Calculations on the reaction Si-Si + H2S → Si-SH + H-Si of one molecule with one Si-Si bond in a-Si:H with 10 at.% H (H₁₂Si₁₀₈ model) (at one 2.29 Å bond picked as typical, with the attacked Si bonded to 1 H and 3 Si, and the leaving Si to 4 Si at angles of 103°, 113° and 123° to the bond, with the molecule beside it, before it reacts) with r²SCAN+rVV10 (remark: a learned potential made the glass) yield a q_Bader(attacked Si) of 0.39 e, a q_Bader(leaving Si) of -0.06 e, a q_Bader(S of the molecule) of 0.09 e and a Bader charge of the transferred hydrogen of -0.05 e.
Calculations on the reaction Si-N + CH3OH → Si-OCH3 + H-N of one molecule with one Si-N bond in a-Si₂N₂O (at one 1.72 Å bond picked for a low transition state, with the attacked Si bonded to 1 O and 3 N, and the leaving N to 3 Si at angles of 87° and 122° to the bond, at the transition state) with r²SCAN+rVV10 (remark: a learned potential made the glass; the attacked bond doesn't fully break) yield a q_Bader(attacked Si) of 3.15 e, a q_Bader(leaving N) of -2.17 e, a q_Bader(O of the molecule) of -1.31 e and a Bader charge of the transferred hydrogen of 0.54 e.
With r²SCAN+rVV10, we obtain for the reaction Si-O + HCl → Si-Cl + H-O of one molecule with one Si-O bond in amorphous SiOCN with 11% H (modelled as Si40O40N18C10H14) (at one 1.62 Å bond picked for a low transition state, with the attacked Si bonded to 3 O and 1 N, and the leaving O to 2 Si at an angle of 111° to the bond, at the transition state) (remark: the glass is a bond-switching model; the attacked bond doesn't fully break) a q_Bader(attacked Si) of 3.17 e, a q_Bader(leaving O) of -1.52 e, a q_Bader(Cl of the molecule) of -0.75 e and a Bader charge of the transferred hydrogen of 0.67 e.
With r²SCAN+rVV10, we obtain for the reaction Si-O + NH3 → Si-NH2 + H-O of one molecule with one Si-O bond in a-Y₂Si₂O₇ (typical 1.64 Å Si–O bond, attacked Si bonded to 4 O, leaving O to 2 Si and 1 Y at angles 101°, 121° to the bond, without the molecule) (remark: a learned potential made the glass) a q_Bader(attacked Si) of 3.22 e and a q_Bader(leaving O) of -1.66 e.
Calculations on the reaction Si-CH3 + CH3OH → Si-OCH3 + CH4 of one molecule with one Si-CH3 bond in porous carbon-doped oxide (SiCOH) with a methyl-to-silicon ratio of 2:3 (Si₂₇C₁₈O₄₅H₅₄ supercell) (in the cleavage product of one 1.84 Å bond selected for a low-lying TS, attacked Si originally coordinated to 3 O and 1 C, departing C to 3 H and 1 Si at 111°, 111° and 112° relative to that bond) with r²SCAN+rVV10 (remark: the glass is a bond-switching model) yield a q_Bader(attacked Si) of 3.26 e and a q_Bader(O of the molecule) of -1.40 e.
Calculations on the reaction Si-Si + H2S → Si-SH + H-Si of one molecule with one Si-Si bond in hydrogenated amorphous silicon carbide (SiC:H) with 42% H (modelled as Si40C44H60) (at one 2.39 Å bond picked for a low product, with the attacked Si bonded to 2 C and 2 Si, and the leaving Si to 1 H, 2 C and 1 Si at angles of 98°, 116° and 116° to the bond, at the transition state) with r²SCAN+rVV10 (remark: the glass is a bond-switching model; other bonds change too) yield a q_Bader(attacked Si) of 1.85 e, a q_Bader(leaving Si) of 2.31 e, a q_Bader(S of the molecule) of -0.37 e and a Bader charge of the transferred hydrogen of -0.47 e.
Calculations on the reaction Si-O + H2S → Si-SH + H-O of one molecule with one Si-O bond in organosilicate glass (SiCOH) with one methyl group to each Si (modelled as Si22C22O33H66) (at one 1.61 Å bond picked as typical, with the attacked Si bonded to 3 O and 1 C, and the leaving O to 2 Si at an angle of 149° to the bond, in the product) with r²SCAN+rVV10 (remark: the glass is a bond-switching model) yield a q_Bader(attacked Si) of 3.00 e, a q_Bader(leaving O) of -1.46 e, a q_Bader(S of the molecule) of -0.68 e and a Bader charge of the transferred hydrogen of 0.61 e.
Calculations on the reaction Si-O + CH3OH → Si-OCH3 + H-O of one molecule with one Si-O bond in a-Zn₂SiO₄ (one representative 1.62 Å bond, the attacked silicon having 4 O neighbours and the leaving O having 1 Si and 2 Zn neighbours at 120° and 141° from the bond, pre-reaction complex) with r²SCAN+rVV10 (remark: a learned potential made the glass; other bonds change too) yield a q_Bader(attacked Si) of 3.23 e, a q_Bader(leaving O) of -1.50 e, a q_Bader(O of the molecule) of -1.25 e and a Bader charge of the transferred hydrogen of 0.67 e.
With r²SCAN+rVV10, we obtain for the reaction Si-C + HCl → Si-Cl + H-C of one molecule with one Si-C bond in hydrogen-free silicon oxycarbide glass with 9 atomic percent carbon (simulated as Si₄₂C₁₀O₆₄) (at one 1.89 Å bond picked as typical, with the attacked Si bonded to 2 O and 2 C, and the leaving C to 4 Si at angles of 84°, 103° and 112° to the bond, before the molecule comes) (remark: the glass is a bond-switching model) a q_Bader(attacked Si) of 3.01 e and a q_Bader(leaving C) of -2.68 e.
With r²SCAN+rVV10, we obtain for the reaction Si-O + H2 → Si-H + H-O of one molecule with one Si-O bond in borosilicate glass with four B to 15 Si (modelled as Si30B8O72) (at one 1.62 Å bond picked for a low transition state, with the attacked Si bonded to 4 O, and the leaving O to 1 B and 1 Si at an angle of 136° to the bond, with the molecule beside it, before it reacts) (remark: the glass is a bond-switching model) a q_Bader(attacked Si) of 3.26 e, a q_Bader(leaving O) of -1.63 e, a QTAIM charge of the molecule's attacking H atom of 0.01 e and a Bader charge of the transferred hydrogen of -0.01 e.
Calculations on the reaction Si-O + H2 → Si-H + H-O of one molecule with one Si-O bond in amorphous La2Si2O7 (at one 1.63 Å bond picked as typical, with the attacked Si bonded to 4 O, and the leaving O to 1 Si and 2 La at angles of 103° and 134° to the bond, before the molecule comes) with r²SCAN+rVV10 (remark: a learned potential made the glass) yield a q_Bader(attacked Si) of 3.21 e and a q_Bader(leaving O) of -1.54 e.
Calculations on the reaction Si-O + H2 → Si-H + H-O of one molecule with one Si-O bond in amorphous SiOₓ with x = 1.75 (modelled as Si40O70) (at one 1.61 Å bond picked as typical, with the attacked Si bonded to 4 O, and the leaving O to 2 Si at an angle of 123° to the bond, in the product) with r²SCAN+rVV10 (remark: the glass is a bond-switching model) yield a q_Bader(attacked Si) of 3.14 e, a q_Bader(leaving O) of -1.46 e, a QTAIM charge of the molecule's attacking H atom of -0.67 e and a Bader charge of the transferred hydrogen of 0.65 e.
With r²SCAN+rVV10, we obtain for the reaction Si-O + NH3 → Si-NH2 + H-O of one molecule with one Si-O bond in amorphous SiO2 of low density (at one 1.63 Å bond picked for a low transition state and for a low product, with the attacked Si bonded to 4 O, and the leaving O to 2 Si at an angle of 160° to the bond, in the product) (remark: the glass is a bond-switching model) a q_Bader(attacked Si) of 3.23 e, a q_Bader(leaving O) of -1.48 e, a q_Bader(N of the molecule) of -1.66 e and a Bader charge of the transferred hydrogen of 0.64 e.